First-principles data

InGaZnO4 (amorphous, low density, 5.53 g/cm³), O atom (neighbours Zn at 1.94 Å (which has 3 O), In at 2.07 Å (6 O), In at 2.10 Å (5 O); 2.61 Å from the defect) at interstitial H (charge -1; as H on metal; nearest metals Zn at 1.8 Å, In at 1.9 Å, Zn at 2.5 Å, Ga at 2.8 Å and In at 3.1 Å); DFT (r2SCAN) (remark: such values missed their lab check; a learned potential made the glass; usually not the lowest form at this charge); quadrupole coupling C_Q of ¹⁷O: 4.54 MHz; field-gradient asymmetry η: 0.21